Relaxed structures from a DFT study of interstitial C in BiSbTe3 (P2/m)

They can include metastable forms and reference structures, such as a clean host or a free molecule. Learned potentials proposed many of the starting structures, and made any amorphous part.

A periodic cell (Bi10CSb10Te30, charge +3, atomic moments summing to 0.6 μB), relaxed in r2SCAN+rVV10 with forces of up to 0.17 eV/Å left:
51
Lattice="-7.5259 8.6777 0.0044 5.0161 4.3389 10.3884 2.5098 8.6777 -10.3928" pbc="T T T"
Sb 1.287 11.003 -8.375
Bi -2.544 12.977 -8.314
Sb 1.76 7.26 -8.137
Te 0.076 13.058 -6.683
Te 3.721 10.871 -6.603
Te 0.031 8.814 -6.499
Te -3.577 15.19 -6.412
Te -1.215 6.452 -3.786
Te -1.209 10.813 -3.759
Te -5.075 13.067 -3.763
Te -1.19 15.157 -3.8
Te 2.415 8.674 -3.737
Te 2.431 13.091 -3.696
Sb 1.241 6.464 -2.064
Sb 1.167 10.756 -2.083
Bi -2.499 17.299 -2.116
Bi -2.535 8.601 -2.015
Sb -6.26 10.866 -2.043
Bi -2.512 13.049 -2.001
Bi 5.082 13.026 -2.045
Sb 1.303 15.155 -2.041
Te -7.408 8.845 -0.104
Te 0.006 4.331 0.014
Te -3.795 6.493 0.033
Te -0.018 8.696 -0.039
Te -3.75 10.84 0.006
Te 0.035 13.004 0.02
Te -3.777 15.15 -0.035
Te 3.738 15.178 0.042
Te 4.062 10.668 0.263
Te -0.281 17.488 0.254
C 5.7 9.818 1.522
Sb -1.281 14.974 1.924
Sb -1.261 6.513 1.99
Sb -1.23 10.845 1.987
Bi 2.497 4.351 2.053
Bi 2.309 8.604 2.068
Bi -4.866 8.766 2.067
Bi 2.511 13.005 2.107
Te 5.109 8.723 3.341
Te -2.359 8.672 3.726
Te -2.444 12.956 3.723
Te 1.173 6.456 3.815
Te 1.185 10.815 3.787
Te 1.17 15.126 3.768
Te 3.813 6.519 6.61
Te -3.732 10.861 6.605
Te -0.071 8.694 6.695
Te -0.096 12.992 6.679
Sb -1.267 10.867 8.34
Bi 2.526 8.664 8.387

A periodic cell (Bi20CSb20Te60, charge -1, atomic moments summing to 0.6 μB), relaxed in r2SCAN+rVV10:
101
Lattice="10.0357 4.3389 -10.3972 -2.5098 13.0166 10.3928 12.5419 4.3389 10.384" pbc="T T T"
Te 7.595 4.351 -6.74
Te 11.239 6.536 -6.702
Te 10.052 4.527 -3.83
Te 6.339 6.533 -3.789
Te 13.862 6.546 -3.746
Te 9.964 8.72 -3.694
Bi 5.04 4.322 -2.079
Sb 8.766 6.509 -2.033
Sb 16.276 6.526 -1.984
Bi 12.552 8.711 -2.042
Sb 8.768 10.867 -1.991
Te 3.874 2.11 -0.058
Te 7.536 4.239 -0.071
Te 3.774 6.508 -0.051
Te 11.272 6.504 -0.027
Te 7.524 8.692 -0.041
Te 15.054 8.683 -0.037
Te 11.297 10.886 -0.015
Te 18.795 10.859 -0.004
Te 7.532 13.042 -0.02
Sb 13.805 6.512 1.949
Sb 6.295 10.851 1.938
Sb 21.332 10.876 1.946
Bi 2.56 4.328 1.985
Bi 10.016 4.346 1.958
Sb 6.259 6.452 1.979
Bi 2.489 8.672 1.973
Bi 10.014 8.695 1.977
Bi 17.537 8.694 2.007
Sb 13.772 10.927 2.043
Bi 17.531 13.043 1.984
Bi 10.101 13.053 2.032
Sb 6.282 15.188 1.961
Bi 10.001 17.371 1.972
Sb 13.952 15.586 2.069
Te 5.096 8.655 3.62
Te 12.607 8.671 3.634
Te 5.074 13.008 3.64
Te 20.118 13.026 3.643
Te 5.049 4.407 3.703
Te 1.171 6.479 3.674
Te 8.722 6.499 3.693
Te 16.216 6.496 3.715
Te 8.714 10.866 3.689
Te 16.238 10.858 3.737
Te 12.568 12.943 3.73
Te 8.717 15.209 3.723
Te 12.511 17.396 3.848
Te 16.272 15.152 3.859
Te 3.816 10.804 6.511
Te 3.811 15.246 6.501
Te 3.818 6.529 6.634
Te 7.533 8.537 6.588
Te 11.344 10.835 6.625
Te 7.506 13.022 6.57
Te 11.341 15.191 6.613
Te 18.903 15.214 6.62
Te 7.435 4.356 6.702
Te 11.349 6.544 6.65
Te -0.065 8.701 6.696
Te 14.979 8.691 6.672
Te 14.973 13.024 6.679
Te 14.988 17.363 6.693
Bi 2.366 13.014 8.112
Sb 6.325 10.695 8.203
Sb 6.334 15.305 8.2
Bi 10.017 4.341 8.313
Bi 2.516 8.704 8.337
Bi 10.011 13.011 8.315
Bi 17.572 13.03 8.32
Bi 10.022 17.358 8.339
Sb 6.231 6.54 8.418
Sb 13.787 6.517 8.384
Bi 10.049 8.707 8.39
Sb 13.777 10.846 8.37
Sb -1.239 10.861 8.401
Sb 13.777 15.21 8.368
Bi 17.58 17.37 8.351
Te 5.025 13.022 9.661
Te 12.551 8.671 10.342
Te 5.026 8.765 10.331
Te 1.296 10.923 10.329
Te 8.712 15.159 10.327
Te 12.531 17.357 10.344
Te 12.546 4.352 10.377
Te 8.678 10.888 10.352
Te 12.518 13.018 10.356
Te 16.291 15.191 10.355
Te 16.307 19.537 10.373
C 4.934 13.09 11.74
Sb 11.257 10.888 12.357
Sb 11.249 15.135 12.366
Bi 15.022 17.351 12.374
Bi 7.246 13.07 12.501
Sb 3.933 14.95 12.497
Te 10.057 17.349 14.01
Te 10.12 13.005 14.065
Te 13.705 15.169 14.083
Te 6.245 15.272 14.296
Te 8.833 15.19 17.02
Te 12.277 17.358 16.953

A periodic cell (Bi20CSb20Te60, charge +2), relaxed in r2SCAN+rVV10:
101
Lattice="10.0357 4.3389 -10.3972 -2.5098 13.0166 10.3928 12.5419 4.3389 10.384" pbc="T T T"
Te 7.609 4.389 -6.762
Te 11.227 6.504 -6.693
Te 6.338 6.508 -3.798
Te 13.873 6.496 -3.76
Te 9.99 8.65 -3.767
Te 9.998 4.402 -3.68
Sb 8.785 6.49 -2.097
Bi 12.549 8.684 -2.093
Sb 8.777 10.923 -2.109
Bi 5.016 4.365 -1.998
Sb 16.318 6.501 -2.038
Te 7.683 13.241 -0.329
Te 3.773 2.165 -0.059
Te 7.545 4.346 -0.019
Te 3.761 6.523 -0.015
Te 11.279 6.558 -0.004
Te 15.046 8.681 -0.031
Te 11.261 10.831 -0.008
Te 7.245 8.852 0.321
C 5.7 9.817 1.637
Sb 13.818 6.498 1.946
Bi 17.538 8.673 1.936
Sb 13.809 10.809 1.919
Sb 21.352 10.865 1.914
Sb 13.829 15.188 1.936
Bi 2.487 4.303 1.977
Bi 10.036 4.317 2.033
Sb 6.28 6.299 2.009
Bi 17.54 12.997 2
Bi 10.148 13.058 2.006
Sb 6.297 15.345 1.954
Bi 10.048 17.357 1.992
Bi 2.303 8.578 2.073
Bi 10.002 8.676 2.105
Sb 6.755 11.635 2.24
Te 5.074 8.67 3.41
Te 12.654 13.05 3.645
Te 20.125 12.999 3.638
Te 12.635 17.343 3.644
Te 5.054 4.237 3.698
Te 16.256 6.552 3.71
Te 12.632 8.682 3.661
Te 16.241 10.839 3.692
Te 8.75 15.227 3.725
Te 16.242 15.177 3.713
Te 1.122 6.406 3.77
Te 8.701 6.457 3.77
Te 4.988 13.156 3.914
Te 8.9 10.838 3.994
Te 3.854 6.524 6.571
Te 11.352 6.497 6.572
Te -0.037 8.617 6.614
Te 7.449 8.663 6.648
Te 3.814 10.816 6.6
Te 11.386 10.874 6.624
Te 3.86 15.246 6.627
Te 18.88 15.178 6.551
Te 14.985 17.364 6.649
Te 7.471 4.317 6.669
Te 15.003 8.748 6.668
Te 14.998 13.017 6.663
Te 7.474 13.055 6.673
Te 11.402 15.222 6.667
Sb 13.837 6.535 8.235
Sb -1.241 10.853 8.241
Bi 10.044 4.346 8.341
Sb 6.266 6.506 8.334
Bi 2.546 8.658 8.346
Bi 10.054 8.672 8.304
Bi 17.573 13.001 8.267
Bi 2.505 13.057 8.253
Sb 13.77 15.189 8.308
Bi 17.64 17.39 8.272
Sb 6.24 10.818 8.351
Sb 13.791 10.854 8.42
Bi 10.019 12.992 8.361
Sb 6.256 15.16 8.395
Bi 10.077 17.399 8.441
Te 8.796 6.518 10.326
Te 5.026 8.677 10.327
Te 12.544 8.692 10.338
Te 8.779 10.842 10.339
Te 5.03 13.021 10.325
Te 1.255 10.842 10.35
Te -2.486 12.998 10.361
Te 12.53 13.04 10.372
Te 8.79 15.195 10.386
Te 12.582 17.349 10.402
Te 16.331 19.492 10.371
Te 16.625 15.02 10.72
Sb 11.259 10.812 12.333
Sb 3.783 15.135 12.338
Bi 7.509 13.004 12.388
Sb 11.266 15.184 12.39
Bi 15.06 17.34 12.498
Te 10.079 13.002 14.053
Te 6.196 15.167 14.115
Te 10.105 17.368 14.077
Te 13.686 15.174 14.174
Te 8.813 15.18 16.943
Te 12.57 17.543 16.894

A periodic cell (Bi20CSb20Te60, charge +4), relaxed in r2SCAN+rVV10:
101
Lattice="10.0357 4.3389 -10.3972 -2.5098 13.0166 10.3928 12.5419 4.3389 10.384" pbc="T T T"
Te 7.609 4.411 -6.708
Te 11.249 6.529 -6.663
Te 6.347 6.461 -3.831
Te 13.897 6.499 -3.751
Te 10.01 4.381 -3.69
Te 9.999 8.672 -3.738
Sb 8.778 6.453 -2.09
Bi 12.585 8.684 -2.06
Sb 8.807 10.853 -2.109
Bi 5.014 4.323 -2.039
Sb 16.331 6.504 -2.02
Te 3.778 2.153 -0.059
Te 3.733 6.488 -0.109
Te 7.537 4.332 -0.035
Te 11.276 6.537 -0.005
Te 15.062 8.651 -0.003
Te 11.286 10.835 0.016
Te 7.604 13.077 0.021
Te 7.548 17.336 0.004
Te 7.281 8.807 0.215
C 5.737 9.833 1.457
Sb 13.818 6.464 1.95
Bi 2.501 4.306 1.98
Bi 10.05 4.283 2.013
Sb 6.348 6.291 1.976
Bi 2.314 8.595 2.029
Bi 17.562 8.67 1.984
Sb 13.839 10.798 1.95
Sb 21.356 10.885 1.965
Bi 17.554 12.983 2.02
Bi 10.24 13.119 2.032
Sb 13.879 15.188 1.985
Sb 6.328 15.389 1.975
Bi 10.073 17.378 2.028
Bi 10.072 8.64 2.054
Sb 6.772 11.577 2.285
Te 5.148 8.768 3.308
Te 5.075 4.266 3.681
Te 8.707 6.444 3.739
Te 16.238 6.477 3.73
Te 12.635 8.643 3.671
Te 16.255 10.815 3.733
Te 12.73 13.044 3.695
Te 20.139 13.014 3.67
Te 16.278 15.18 3.736
Te 12.66 17.355 3.678
Te 1.154 6.433 3.759
Te 5.047 13.17 3.843
Te 8.775 15.248 3.757
Te 8.977 10.9 3.968
Te 11.303 10.828 6.545
Te 3.862 6.514 6.593
Te 11.343 6.47 6.599
Te 3.838 10.788 6.618
Te 14.996 12.984 6.63
Te 3.865 15.154 6.585
Te 18.903 15.181 6.557
Te 7.476 4.306 6.683
Te -0.039 8.633 6.662
Te 7.43 8.629 6.658
Te 14.985 8.644 6.655
Te 7.476 13.028 6.681
Te 11.412 15.201 6.651
Te 15.026 17.356 6.664
Bi 17.586 12.975 8.201
Sb 13.782 6.551 8.34
Bi 10.029 8.656 8.293
Sb -1.211 10.905 8.296
Bi 2.574 13.014 8.304
Bi 10.014 12.951 8.338
Sb 13.78 15.153 8.291
Bi 17.607 17.361 8.3
Bi 10.036 4.334 8.358
Sb 6.269 6.485 8.363
Bi 2.555 8.642 8.363
Sb 6.25 10.779 8.37
Sb 13.824 10.824 8.398
Sb 6.284 15.119 8.39
Bi 10.087 17.373 8.397
Te 12.553 8.664 10.313
Te 5.042 13.012 10.331
Te 12.548 12.997 10.344
Te 8.796 6.491 10.371
Te 5.04 8.662 10.363
Te 1.277 10.85 10.381
Te 8.792 10.82 10.352
Te 8.791 15.175 10.359
Te 12.59 17.321 10.403
Te 16.345 19.479 10.402
Te 16.62 15.005 10.622
Sb 11.264 10.824 12.366
Bi 7.54 12.995 12.398
Sb 3.793 15.126 12.36
Sb 11.28 15.173 12.379
Bi 15.028 17.338 12.441
Te 10.101 12.986 14.063
Te 13.691 15.139 14.141
Te 6.214 15.154 14.116
Te 10.096 17.323 14.068
Te 8.841 15.16 17.001
Te 12.488 17.317 17.02

A periodic cell (Bi20CSb20Te60), relaxed in r2SCAN+rVV10:
101
Lattice="10.0357 4.3389 -10.3972 -2.5098 13.0166 10.3928 12.5419 4.3389 10.384" pbc="T T T"
Te 10.071 4.355 -10.309
Te 7.591 4.356 -6.684
Te 11.239 6.541 -6.583
Te 9.978 4.379 -3.694
Te 6.336 6.491 -3.728
Te 13.833 6.605 -3.693
Te 9.937 8.7 -3.671
Bi 5.026 4.32 -1.999
Sb 16.321 6.553 -1.969
Bi 12.492 8.746 -2.005
Sb 8.744 10.805 -1.978
Sb 8.717 6.443 -1.912
Te 3.796 2.13 -0.003
Te 7.522 4.285 -0.021
Te 3.763 6.499 0.01
Te 11.286 6.522 0.006
Te 7.527 8.702 -0.019
Te 15.044 8.701 0.012
Te 11.251 10.898 0.012
Te 18.815 10.862 0.05
Te 7.52 13.05 0.016
Sb 13.825 15.045 1.643
Bi 17.596 12.911 1.884
Bi 10.008 4.36 1.984
Sb 13.805 6.517 1.984
Bi 10.003 8.688 2.028
Sb 6.277 10.844 2.006
Sb 13.809 10.834 1.98
Sb 21.373 10.832 2.007
Sb 6.279 15.183 2.015
Bi 2.608 4.321 2.076
Sb 6.263 6.448 2.062
Bi 2.479 8.652 2.056
Bi 17.529 8.65 2.061
Bi 10.011 13.03 2.06
Bi 10.021 17.37 2.136
C 14.055 16.728 3.023
Te 12.628 13.118 3.618
Te 5.118 4.393 3.702
Te 5.086 8.687 3.688
Te 12.602 8.711 3.679
Te 16.227 10.88 3.735
Te 5.077 13.017 3.704
Te 20.082 13.027 3.67
Te 1.175 6.491 3.756
Te 8.723 6.496 3.76
Te 16.219 6.497 3.767
Te 8.707 10.853 3.768
Te 8.687 15.203 3.791
Te 15.826 15.646 3.826
Te 12.429 17.454 4.291
Te 7.547 4.186 6.621
Te 3.796 6.512 6.599
Te 11.403 6.487 6.632
Te 7.529 8.593 6.598
Te 3.834 10.834 6.573
Te 11.382 10.846 6.618
Te 7.496 13.008 6.634
Te 3.836 15.205 6.606
Te 18.841 15.182 6.641
Te -0.09 8.689 6.685
Te 14.988 8.659 6.723
Te 14.976 13.017 6.711
Te 11.329 15.147 6.675
Te 14.967 17.375 6.789
Bi 10.093 4.3 8.269
Sb 6.257 6.499 8.293
Bi 2.52 8.679 8.304
Bi 10.112 8.652 8.309
Sb 6.31 10.804 8.258
Bi 2.562 13.028 8.319
Sb 6.269 15.195 8.343
Sb -1.242 10.825 8.365
Sb 13.799 10.826 8.407
Bi 10.036 12.982 8.362
Bi 17.567 12.996 8.361
Sb 13.769 15.156 8.434
Bi 17.58 17.321 8.422
Bi 10.043 17.383 8.359
Sb 13.885 6.496 8.494
Te 5.126 8.495 10.151
Te 5.141 12.937 10.187
Te 12.553 8.67 10.391
Te 8.778 10.811 10.367
Te 1.25 10.896 10.416
Te 12.534 13.002 10.399
Te 8.79 15.191 10.37
Te 16.3 15.185 10.399
Te 12.532 17.364 10.413
Te 16.305 19.559 10.41
Sb 11.311 10.805 12.373
Bi 7.635 13.02 12.36
Sb 11.315 15.205 12.37
Bi 15.036 17.355 12.419
Sb 4.026 14.501 12.685
Te 10.118 12.994 14.073
Te 13.72 15.195 14.145
Te 10.085 17.367 14.058
Te 6.389 15.157 14.202
Te 8.893 15.151 17.031
Te 12.479 17.363 17.101

A periodic cell (Bi20CSb20Te60, charge +1, atomic moments summing to 0.6 μB), relaxed in r2SCAN+rVV10:
101
Lattice="10.0357 4.3389 -10.3972 -2.5098 13.0166 10.3928 12.5419 4.3389 10.384" pbc="T T T"
Te 7.572 4.343 -6.712
Te 11.153 6.558 -6.612
Te 13.837 6.456 -3.791
Te 9.949 4.335 -3.695
Te 6.353 6.502 -3.746
Te 9.957 8.682 -3.695
Bi 12.591 8.699 -2.1
C 16.548 9.376 -2.119
Bi 5.019 4.357 -2.021
Sb 8.776 6.52 -1.967
Sb 8.8 10.838 -1.983
Te 15.365 8.643 -0.488
Te 0.004 0.024 0.018
Te 3.746 2.204 0.036
Te 7.517 4.362 0.004
Te 3.754 6.518 0.01
Te 11.321 6.537 -0.027
Te 7.542 8.696 -0.006
Te 11.318 10.849 -0.019
Te 7.527 13.034 -0.004
Te 14.903 13.271 0.246
Bi 9.994 4.37 1.986
Sb 6.277 6.54 2.006
Bi 2.494 8.676 2.048
Bi 10.046 8.688 2.034
Bi 17.593 8.679 2.004
Sb 6.284 10.855 1.995
Sb 13.828 10.923 2.043
Sb 21.277 10.888 1.959
Bi 10.018 13.029 1.994
Bi 17.549 13.025 2.03
Sb 6.275 15.176 1.981
Bi 2.466 4.356 2.064
Sb 13.819 6.452 2.084
Sb 13.802 15.238 2.059
Bi 10.032 17.421 2.128
Te 5.061 4.429 3.722
Te 8.711 6.523 3.747
Te 5.084 8.714 3.697
Te 12.615 8.668 3.712
Te 8.722 10.873 3.737
Te 5.082 13.023 3.689
Te 12.611 12.955 3.702
Te 20.118 13.031 3.702
Te 1.159 6.537 3.782
Te 16.268 6.508 3.764
Te 16.267 10.841 3.754
Te 8.721 15.182 3.756
Te 16.262 15.204 3.776
Te 12.537 17.541 3.818
Te 7.554 8.796 6.534
Te 3.715 6.639 6.563
Te 11.358 10.835 6.638
Te 11.353 15.148 6.623
Te 3.822 15.208 6.646
Te 18.918 15.169 6.628
Te 15.041 17.108 6.595
Te 7.469 3.994 6.748
Te 11.356 6.495 6.659
Te -0.074 8.717 6.725
Te 14.981 8.672 6.693
Te 3.806 10.904 6.656
Te 15.001 12.947 6.687
Te 7.449 13.055 6.702
Sb 6.043 7.087 8.314
Bi 17.599 17.309 8.342
Sb 13.788 19.109 8.293
Bi 10.12 4.3 8.42
Sb 13.786 6.51 8.414
Bi 10.051 8.675 8.352
Bi 2.441 8.769 8.403
Sb 13.793 10.816 8.378
Sb -1.248 10.873 8.438
Sb 6.248 10.978 8.389
Bi 10.042 13.011 8.366
Bi 17.597 13.001 8.365
Bi 2.502 13.068 8.385
Sb 13.783 15.065 8.385
Sb 6.241 15.234 8.41
Bi 10.015 17.335 8.356
Te 8.741 6.542 10.394
Te 12.513 8.69 10.411
Te 1.236 10.92 10.441
Te 8.761 10.86 10.404
Te 4.993 13.035 10.429
Te 12.524 12.993 10.413
Te 8.773 15.184 10.391
Te 16.307 15.179 10.383
Te 12.527 17.282 10.383
Te 16.307 19.482 10.385
Sb 11.28 10.834 12.408
Bi 7.506 13.01 12.427
Sb 11.305 15.123 12.387
Bi 15.046 17.337 12.417
Sb 3.72 15.229 12.486
Te 10.089 13.044 14.105
Te 6.213 15.231 14.149
Te 10.106 17.409 14.074
Te 13.72 15.186 14.152
Te 8.876 15.195 17.049
Te 12.473 17.381 17.104

A periodic cell (Bi20CSb20Te60, charge +3, atomic moments summing to 0.6 μB), relaxed in r2SCAN+rVV10:
101
Lattice="10.0357 4.3389 -10.3972 -2.5098 13.0166 10.3928 12.5419 4.3389 10.384" pbc="T T T"
Te 7.562 4.348 -6.674
Te 11.2 6.492 -6.594
Te 6.305 6.481 -3.764
Te 13.846 6.52 -3.761
Te 9.957 4.301 -3.718
Te 9.924 8.637 -3.669
Bi 5.026 4.275 -2.094
Sb 8.746 6.415 -2.025
Sb 16.262 6.52 -2.021
Bi 12.52 8.681 -2.019
Sb 8.638 10.613 -1.871
Te 7.514 8.677 -0.057
Te 3.749 2.158 0
Te 7.495 4.338 -0.01
Te 3.759 6.474 0.031
Te 11.266 6.505 0
Te 15.031 8.686 -0.006
Te 22.545 8.695 0.003
Te 11.27 10.851 0.012
Te 7.496 13 0.018
Te 15.041 13.021 0
Te 11.265 15.18 0.025
Bi 2.556 8.493 1.934
Bi 9.981 4.339 2.018
Sb 13.787 6.52 1.979
Bi 10.043 8.678 2.043
Bi 17.506 8.733 2.029
Sb 13.784 10.848 1.99
Bi 17.532 13.028 2.024
Sb 6.302 15.202 2.034
Sb 13.777 15.168 2.02
Bi 10.013 17.344 2.044
Bi 2.471 4.264 2.063
Sb 6.275 6.396 2.094
Sb 6.243 10.844 2.053
Sb 21.279 10.833 2.074
Bi 10.008 12.997 2.058
Te 5.057 4.314 3.733
Te 16.224 6.552 3.739
Te 5.08 8.651 3.688
Te 12.598 8.681 3.693
Te 5.079 13.038 3.699
Te 12.59 13.016 3.702
Te 20.114 13.032 3.701
Te 12.594 17.365 3.702
Te 1.187 6.474 3.763
Te 8.722 6.492 3.782
Te 8.7 10.835 3.773
Te 16.213 10.875 3.759
Te 8.718 15.19 3.781
Te 16.219 15.188 3.762
C 0.369 10.832 5.651
Te 3.81 6.509 6.649
Te 11.334 6.557 6.635
Te -0.008 8.987 6.579
Te 11.328 10.868 6.61
Te 3.809 15.139 6.617
Te 11.345 15.203 6.623
Te 7.435 4.338 6.696
Te 7.418 8.685 6.687
Te 14.938 8.703 6.705
Te 3.867 10.837 6.657
Te 7.447 13.014 6.688
Te 14.944 13.044 6.659
Te 18.844 15.141 6.657
Te 14.96 17.354 6.691
Bi 10.034 4.409 8.305
Bi 9.959 8.728 8.34
Sb 13.742 10.932 8.346
Bi 10.038 13.037 8.337
Bi 17.488 12.996 8.331
Sb 6.234 6.504 8.41
Bi 2.569 8.697 8.378
Sb 6.283 10.848 8.412
Bi 2.536 12.95 8.383
Sb 6.236 15.164 8.364
Sb 13.757 15.214 8.398
Bi 17.521 17.329 8.362
Bi 10.035 17.365 8.35
Sb 13.667 6.734 8.519
Sb -1.404 10.839 8.626
Te 12.541 8.666 10.328
Te 8.769 6.529 10.388
Te 8.782 10.858 10.393
Te 4.996 13.017 10.401
Te 12.524 13.005 10.383
Te 8.744 15.182 10.379
Te 16.279 15.169 10.408
Te 12.519 17.355 10.395
Te 16.295 19.54 10.414
Sb 11.167 15.23 12.309
Bi 15.098 17.537 12.338
Bi 7.451 13.015 12.434
Sb 3.749 15.141 12.387
Sb 11.258 10.93 12.475
Te 10.062 13.035 14.097
Te 13.673 15.178 14.095
Te 10.067 17.351 14.062
Te 6.179 15.183 14.152
Te 12.52 17.018 16.948
Te 8.814 15.175 17.084

A periodic cell (Bi20CSb20Te60, charge -2), relaxed in r2SCAN+rVV10:
101
Lattice="10.0357 4.3389 -10.3972 -2.5098 13.0166 10.3928 12.5419 4.3389 10.384" pbc="T T T"
Te 7.603 4.377 -6.736
Te 11.25 6.561 -6.694
Te 10.048 4.525 -3.843
Te 6.347 6.531 -3.797
Te 13.873 6.552 -3.755
Te 9.974 8.733 -3.704
Bi 5.035 4.33 -2.093
Bi 12.553 8.718 -2.056
Sb 8.764 6.502 -2.02
Sb 16.278 6.532 -1.98
Sb 8.778 10.857 -1.99
Te 3.814 2.134 -0.092
Te 7.541 4.287 -0.115
Te 3.776 6.515 -0.057
Te 7.529 8.705 -0.055
Te 11.278 6.511 -0.035
Te 15.055 8.681 -0.022
Te 11.305 10.886 -0.002
Te 18.801 10.852 -0.001
Te 7.54 13.05 -0.014
Sb 13.808 6.516 1.942
Sb 6.3 10.861 1.939
Sb 21.349 10.881 1.943
Bi 2.582 4.343 2
Bi 10.005 4.334 1.956
Sb 6.248 6.451 2.02
Bi 2.487 8.674 1.972
Bi 10.007 8.693 1.979
Bi 17.536 8.692 2.005
Bi 17.545 13.033 1.999
Bi 10.112 13.054 2.042
Sb 6.29 15.199 1.963
Bi 10.018 17.379 1.973
Sb 13.774 10.932 2.052
Sb 13.986 15.535 2.071
Te 5.097 8.685 3.626
Te 12.605 8.674 3.636
Te 5.078 13.027 3.647
Te 5.041 4.451 3.726
Te 1.185 6.5 3.68
Te 8.724 6.497 3.696
Te 16.215 6.506 3.722
Te 8.713 10.87 3.704
Te 16.245 10.866 3.747
Te 20.139 13.039 3.654
Te 8.728 15.228 3.728
Te 12.569 12.937 3.768
Te 12.525 17.389 3.846
Te 16.293 15.143 3.9
Te 3.818 10.802 6.51
Te 3.811 15.239 6.488
Te 3.821 6.542 6.636
Te 11.339 6.53 6.623
Te 7.537 8.514 6.576
Te 11.339 10.815 6.614
Te 7.504 13.004 6.567
Te 11.34 15.172 6.608
Te 18.915 15.205 6.611
Te 7.437 4.341 6.698
Te -0.048 8.7 6.697
Te 14.965 8.681 6.662
Te 14.967 13.002 6.667
Te 14.992 17.356 6.684
Bi 2.392 13.033 8.131
Sb 6.332 10.719 8.216
Sb 6.33 15.321 8.207
Bi 10.034 4.352 8.296
Bi 2.527 8.715 8.343
Bi 10.009 13.001 8.312
Bi 17.574 13.029 8.311
Bi 10.021 17.359 8.331
Bi 17.595 17.375 8.345
Sb 13.79 6.519 8.386
Sb 6.249 6.552 8.396
Bi 10.045 8.692 8.368
Sb 13.769 10.836 8.375
Sb -1.225 10.865 8.387
Sb 13.782 15.204 8.359
Te 5.042 13.029 9.647
Te 12.547 8.681 10.344
Te 5.043 8.762 10.346
Te 1.309 10.933 10.347
Te 8.708 15.158 10.315
Te 12.53 17.351 10.342
Te 12.548 4.357 10.376
Te 8.698 10.88 10.354
Te 12.521 13.02 10.355
Te 16.297 15.195 10.35
Te 16.313 19.539 10.373
C 4.965 13.021 11.753
Sb 11.267 10.901 12.377
Sb 11.247 15.133 12.385
Bi 15.021 17.357 12.372
Bi 7.235 13.02 12.487
Sb 3.953 14.856 12.451
Te 10.05 17.358 14.015
Te 10.141 13.016 14.088
Te 13.704 15.189 14.088
Te 6.248 15.263 14.271
Te 8.851 15.176 17.011
Te 12.286 17.36 16.959

A periodic cell (Bi20CSb20Te60, charge +2), relaxed in r2SCAN+rVV10:
101
Lattice="10.0357 4.3389 -10.3972 -2.5098 13.0166 10.3928 12.5419 4.3389 10.384" pbc="T T T"
Te 10.049 4.348 -10.339
Te 7.596 4.342 -6.64
Te 11.207 6.516 -6.615
Te 13.623 6.507 -3.829
Te 9.89 4.333 -3.675
Te 6.351 6.527 -3.718
Te 10.002 8.709 -3.627
Bi 5.036 4.35 -2.007
Bi 12.553 8.715 -1.982
Sb 8.768 6.527 -1.949
Sb 8.782 10.881 -1.925
C 16.814 7.613 -1.288
Te 3.761 2.18 0.042
Te 7.516 4.343 0.032
Te 3.756 6.51 0.015
Te 11.297 6.506 0.012
Te 7.525 8.693 0.01
Te 15.234 8.722 -0.023
Te 11.307 10.837 0.032
Te 18.822 10.841 0.041
Te 7.456 13.042 -0.022
Te 11.271 15.206 0.045
Te 15.036 13.082 0.067
Bi 10.008 4.347 2.044
Sb 6.276 6.516 2.032
Sb 13.802 6.49 2.032
Bi 2.5 8.687 2.014
Sb 6.252 10.845 1.985
Sb 13.849 10.873 2.048
Sb 21.324 10.864 1.995
Bi 9.977 13.01 1.994
Bi 17.589 13.008 1.992
Bi 2.498 4.35 2.077
Bi 10.021 8.677 2.068
Sb 6.267 15.223 2.063
Sb 13.78 15.222 2.075
Bi 10.057 17.407 2.067
Bi 17.544 8.724 2.164
Te 5.098 4.365 3.738
Te 5.065 8.687 3.69
Te 12.621 8.652 3.702
Te 8.681 10.843 3.745
Te 5.031 13.005 3.684
Te 12.548 12.997 3.688
Te 20.146 13.022 3.702
Te 8.656 15.167 3.727
Te 1.201 6.533 3.768
Te 8.696 6.482 3.79
Te 16.231 6.491 3.781
Te 16.241 10.897 3.816
Te 16.257 15.136 3.769
Te 12.591 17.385 3.776
Te 15.15 16.893 6.38
Te 11.399 6.561 6.631
Te 11.3 15.164 6.623
Te 3.833 6.572 6.703
Te -0.06 8.713 6.737
Te 7.447 8.742 6.728
Te 14.996 8.669 6.724
Te 11.337 10.825 6.66
Te 3.816 10.878 6.664
Te 14.988 12.885 6.681
Te 7.433 13.044 6.717
Te 3.805 15.19 6.667
Te 18.931 15.191 6.662
Te 7.378 4.27 7.165
Sb 13.504 18.882 8.064
Bi 17.544 17.319 8.247
Sb 13.794 15.028 8.304
Bi 10.221 4.395 8.378
Sb 13.818 6.509 8.414
Bi 2.496 8.728 8.392
Bi 10.03 8.678 8.394
Sb -1.266 10.846 8.426
Sb 13.768 10.792 8.413
Sb 6.248 10.921 8.412
Bi 2.496 13.023 8.393
Bi 10.031 13.006 8.366
Bi 17.571 13.003 8.397
Sb 6.21 15.185 8.429
Bi 9.903 17.294 8.373
Sb 6.201 6.73 8.517
Te 16.049 19.725 10.24
Te 12.499 17.314 10.318
Te 12.531 8.657 10.443
Te 8.774 10.849 10.415
Te 4.993 13.023 10.444
Te 12.529 13.007 10.381
Te 8.757 15.171 10.404
Te 16.283 15.219 10.358
Sb 11.314 10.826 12.396
Bi 7.48 12.994 12.441
Sb 11.257 15.127 12.417
Sb 3.784 15.225 12.448
Bi 15.005 17.359 12.412
Te 10.091 13.014 14.094
Te 13.733 15.205 14.121
Te 10.1 17.356 14.08
Te 6.203 15.189 14.177
Te 8.876 15.219 17.016
Te 12.479 17.37 17.117
